Calculations on gaseous SiH(NMe2)2 (name: bis(dimethylamido)hydridosilicon) with G0W0@ωB97X-D3(BJ)//ωB97X-D3(BJ) (remark: not checked against measurements) yield a negative of the energy of occupied level 19 relative to vacuum, counted from the highest, degenerate levels grouped of 22.9 eV, a negative of the energy of occupied level 20 relative to vacuum, counted from the highest, degenerate levels grouped of 27.6 eV and a negative of the energy of occupied level 21 relative to vacuum, counted from the highest, degenerate levels grouped of 28.0 eV.
Calculations on gaseous IrI4 (name: iridium tetraiodide) with G0W0@ωB97X-D3(BJ)//ωB97X-D3(BJ) (remark: not checked against measurements) yield a negative of the energy of occupied level 19 relative to vacuum, counted from the highest, degenerate levels grouped of 21.1 eV, a negative of the energy of occupied level 20 relative to vacuum, counted from the highest, degenerate levels grouped of 21.3 eV and a negative of the energy of occupied level 21 relative to vacuum, counted from the highest, degenerate levels grouped of 21.8 eV.
Calculations on gaseous Ti(C5Me5)(OMe) (name: methoxo(pentamethylcyclopentadienyl)titanium) with G0W0@ωB97X-D3(BJ)//ωB97X-D3(BJ) (remark: not checked against measurements) yield a negative of the energy of occupied level 19 relative to vacuum, counted from the highest, degenerate levels grouped of 22.8 eV, a negative of the energy of occupied level 20 relative to vacuum, counted from the highest, degenerate levels grouped of 24.2 eV, a negative of the energy of occupied level 21 relative to vacuum, counted from the highest, degenerate levels grouped of 26.7 eV and a negative of the energy of occupied level 22 relative to vacuum, counted from the highest, degenerate levels grouped of 29.2 eV.
Calculations on gaseous Zr(MeCp)Me (name: methyl(methylcyclopentadienyl)zirconium) with G0W0@ωB97X-D3(BJ)//ωB97X-D3(BJ) (remark: not checked against measurements) yield a negative of the energy of occupied level 19 relative to vacuum, counted from the highest, degenerate levels grouped of 24.0 eV, a negative of the energy of occupied level 20 relative to vacuum, counted from the highest, degenerate levels grouped of 26.9 eV, a negative of the energy of occupied level 21 relative to vacuum, counted from the highest, degenerate levels grouped of 34.9 eV and a negative of the energy of occupied level 22 relative to vacuum, counted from the highest, degenerate levels grouped of 36.0 eV.
Calculations on gaseous SiEt(NMe2)2 (name: bis(dimethylamido)(ethyl)silicon) with G0W0@ωB97X-D3(BJ)//ωB97X-D3(BJ) (remark: not checked against measurements) yield a negative of the energy of occupied level 19 relative to vacuum, counted from the highest, degenerate levels grouped of 17.0 eV, a negative of the energy of occupied level 20 relative to vacuum, counted from the highest, degenerate levels grouped of 20.1 eV, a negative of the energy of occupied level 21 relative to vacuum, counted from the highest, degenerate levels grouped of 20.8 eV, a negative of the energy of occupied level 22 relative to vacuum, counted from the highest, degenerate levels grouped of 22.8 eV, a negative of the energy of occupied level 23 relative to vacuum, counted from the highest, degenerate levels grouped of 23.9 eV and a negative of the energy of occupied level 24 relative to vacuum, counted from the highest, degenerate levels grouped of 27.4 eV.
Calculations on gaseous Mn(EtCp)2 (name: bis(ethylcyclopentadienyl)manganese) with G0W0@ωB97X-D3(BJ)//ωB97X-D3(BJ) (remark: not checked against measurements; a ground state's spin is unsure) yield a negative of the energy of occupied level 19 relative to vacuum, counted from the highest, degenerate levels grouped of 15.7 eV, a negative of the energy of occupied level 20 relative to vacuum, counted from the highest, degenerate levels grouped of 16.6 eV, a negative of the energy of occupied level 21 relative to vacuum, counted from the highest, degenerate levels grouped of 17.4 eV, a negative of the energy of occupied level 22 relative to vacuum, counted from the highest, degenerate levels grouped of 17.8 eV, a negative of the energy of occupied level 23 relative to vacuum, counted from the highest, degenerate levels grouped of 20.3 eV and a negative of the energy of occupied level 24 relative to vacuum, counted from the highest, degenerate levels grouped of 22.2 eV.
With G0W0@ωB97X-D3(BJ)//ωB97X-D3(BJ), we obtain for gaseous Ru(Me-amd)2(CO) (name: carbonylbis(N,N'-dimethylacetamidinato)ruthenium) (remark: not checked against measurements) a negative of the energy of occupied level 19 relative to vacuum, counted from the highest, degenerate levels grouped of 16.0 eV, a negative of the energy of occupied level 20 relative to vacuum, counted from the highest, degenerate levels grouped of 16.1 eV, a negative of the energy of occupied level 21 relative to vacuum, counted from the highest, degenerate levels grouped of 17.1 eV, a negative of the energy of occupied level 22 relative to vacuum, counted from the highest, degenerate levels grouped of 17.5 eV, a negative of the energy of occupied level 23 relative to vacuum, counted from the highest, degenerate levels grouped of 20.9 eV and a negative of the energy of occupied level 24 relative to vacuum, counted from the highest, degenerate levels grouped of 22.7 eV.
With G0W0@ωB97X-D3(BJ)//ωB97X-D3(BJ), we obtain for gaseous TaO(OH)(OtBu)2 (name: bis(tert-butoxo)(hydroxo)oxotantalum) (remark: not checked against measurements) a negative of the energy of occupied level 19 relative to vacuum, counted from the highest, degenerate levels grouped of 26.1 eV and a negative of the energy of occupied level 20 relative to vacuum, counted from the highest, degenerate levels grouped of 30.4 eV.
With G0W0@ωB97X-D3(BJ)//ωB97X-D3(BJ), we obtain for gaseous Hf(NMe2)3(OAc) (name: (acetato)tris(dimethylamido)hafnium) (remark: not checked against measurements) a negative of the energy of occupied level 19 relative to vacuum, counted from the highest, degenerate levels grouped of 18.5 eV, a negative of the energy of occupied level 20 relative to vacuum, counted from the highest, degenerate levels grouped of 19.6 eV, a negative of the energy of occupied level 21 relative to vacuum, counted from the highest, degenerate levels grouped of 22.5 eV, a negative of the energy of occupied level 22 relative to vacuum, counted from the highest, degenerate levels grouped of 24.3 eV, a negative of the energy of occupied level 23 relative to vacuum, counted from the highest, degenerate levels grouped of 26.8 eV and a negative of the energy of occupied level 24 relative to vacuum, counted from the highest, degenerate levels grouped of 30.2 eV.
Calculations on gaseous Mo(CO)4(PMe3) (name: tetracarbonyl(trimethylphosphine)molybdenum) with G0W0@ωB97X-D3(BJ)//ωB97X-D3(BJ) (remark: not checked against measurements) yield a negative of the energy of occupied level 19 relative to vacuum, counted from the highest, degenerate levels grouped of 18.3 eV, a negative of the energy of occupied level 20 relative to vacuum, counted from the highest, degenerate levels grouped of 18.6 eV, a negative of the energy of occupied level 21 relative to vacuum, counted from the highest, degenerate levels grouped of 23.0 eV, a negative of the energy of occupied level 22 relative to vacuum, counted from the highest, degenerate levels grouped of 24.9 eV, a negative of the energy of occupied level 23 relative to vacuum, counted from the highest, degenerate levels grouped of 33.3 eV and a negative of the energy of occupied level 24 relative to vacuum, counted from the highest, degenerate levels grouped of 34.0 eV.
Calculations on gaseous Ru(CO)2(PMe3) (name: dicarbonyl(trimethylphosphine)ruthenium) with G0W0@ωB97X-D3(BJ)//ωB97X-D3(BJ) (remark: not checked against measurements) yield a negative of the energy of occupied level 19 relative to vacuum, counted from the highest, degenerate levels grouped of 18.0 eV, a negative of the energy of occupied level 20 relative to vacuum, counted from the highest, degenerate levels grouped of 18.4 eV, a negative of the energy of occupied level 21 relative to vacuum, counted from the highest, degenerate levels grouped of 23.0 eV, a negative of the energy of occupied level 22 relative to vacuum, counted from the highest, degenerate levels grouped of 24.8 eV, a negative of the energy of occupied level 23 relative to vacuum, counted from the highest, degenerate levels grouped of 32.9 eV and a negative of the energy of occupied level 24 relative to vacuum, counted from the highest, degenerate levels grouped of 33.6 eV.
Calculations on gaseous Co(iPr-amd) (name: (N,N'-diisopropylacetamidinato)cobalt) with G0W0@ωB97X-D3(BJ)//ωB97X-D3(BJ) (remark: not checked against measurements) yield a negative of the energy of occupied level 19 relative to vacuum, counted from the highest, degenerate levels grouped of 12.5 eV, a negative of the energy of occupied level 20 relative to vacuum, counted from the highest, degenerate levels grouped of 13.4 eV, a negative of the energy of occupied level 21 relative to vacuum, counted from the highest, degenerate levels grouped of 13.6 eV, a negative of the energy of occupied level 22 relative to vacuum, counted from the highest, degenerate levels grouped of 14.0 eV, a negative of the energy of occupied level 23 relative to vacuum, counted from the highest, degenerate levels grouped of 14.4 eV and a negative of the energy of occupied level 24 relative to vacuum, counted from the highest, degenerate levels grouped of 15.0 eV.
With G0W0@ωB97X-D3(BJ)//ωB97X-D3(BJ), we obtain for gaseous Ru(CO)2(tBu-dad) (name: dicarbonyl(1,4-di-tert-butyl-1,4-diazabutadiene)ruthenium) (remark: not checked against measurements; a ground state's spin is unsure) a negative of the energy of occupied level 19 relative to vacuum, counted from the highest, degenerate levels grouped of 14.6 eV, a negative of the energy of occupied level 20 relative to vacuum, counted from the highest, degenerate levels grouped of 14.6 eV, a negative of the energy of occupied level 21 relative to vacuum, counted from the highest, degenerate levels grouped of 14.9 eV, a negative of the energy of occupied level 22 relative to vacuum, counted from the highest, degenerate levels grouped of 15.1 eV, a negative of the energy of occupied level 23 relative to vacuum, counted from the highest, degenerate levels grouped of 15.4 eV and a negative of the energy of occupied level 24 relative to vacuum, counted from the highest, degenerate levels grouped of 15.7 eV.
With G0W0@ωB97X-D3(BJ)//ωB97X-D3(BJ), we obtain for gaseous Hf(NHMe)(NMe2)3 (name: tris(dimethylamido)(methylamido)hafnium) (remark: not checked against measurements) a negative of the energy of occupied level 19 relative to vacuum, counted from the highest, degenerate levels grouped of 26.0 eV, a negative of the energy of occupied level 20 relative to vacuum, counted from the highest, degenerate levels grouped of 26.8 eV and a negative of the energy of occupied level 21 relative to vacuum, counted from the highest, degenerate levels grouped of 39.2 eV.
Calculations on gaseous Ni(vtms)(CO)2 (name: dicarbonyl(vinyltrimethylsilane)nickel) with G0W0@ωB97X-D3(BJ)//ωB97X-D3(BJ) (remark: not checked against measurements) yield a negative of the energy of occupied level 19 relative to vacuum, counted from the highest, degenerate levels grouped of 22.8 eV, a negative of the energy of occupied level 20 relative to vacuum, counted from the highest, degenerate levels grouped of 24.0 eV and a negative of the energy of occupied level 21 relative to vacuum, counted from the highest, degenerate levels grouped of 34.8 eV.